We ran r²SCAN on Ta4W in I4/m (remark: metallic, and in good metals electrons carry most of the heat) and found that its ratio of bulk modulus to shear modulus is 2.89, its longitudinal elastic wave velocity (vl) is 4.32 km s⁻¹, its shear wave velocity is 2.10 km s⁻¹, its mean sound speed is 2.36 km s⁻¹, its Debye temperature is 270 K and its minimum lattice thermal conductivity is 0.70 W/(m K).
We ran r²SCAN on AgMn(SeO4)2 in P-1 and found that its elastic stiffness constant C24 is 1.1 GPa, its elastic stiffness constant C25 is 3.6 GPa, its elastic stiffness constant C26 is 5.5 GPa, its elastic stiffness constant C34 is 7.2 GPa, its elastic stiffness constant C35 is 4.1 GPa and its elastic stiffness constant C36 is 2.4 GPa.